First-principles data

| Crystal | Symmetry | System | Theory | Remark | Result |
|---|---|---|---|---|---|
| Ni3Si | Pm-3m | Fe on Ni's site | r2SCAN meta-GGA | not checked against measurements | solution energy (against bulk Fe and bulk Ni) 0.54 eV |
| B2 Nb1 | P6/mmm | Os substitutional on Nb (OsNb) | RPBE on r²SCAN geometries | not checked against measurements | solution energy (against bulk Os and bulk Nb) 3.44 eV |
| N1 Zr1 | Fm3̄m | one B atom captured by the Zr monovacancy, B adjacent to 3 N, counting the cost of creating the vacancy, α-rhombohedral boron as B source, pure Zr as sink for the removed atom | PBEsol on rescaled r²SCAN geometries | not checked against measurements | solution energy (without zero-point energy) 4.90 eV |
| Al1 Mo3 | Pm3̄n | Be substitutional on Mo (BeMo) | RPBE on r²SCAN geometries | not checked against measurements | solution energy (against bulk Be and bulk Mo) 1.59 eV |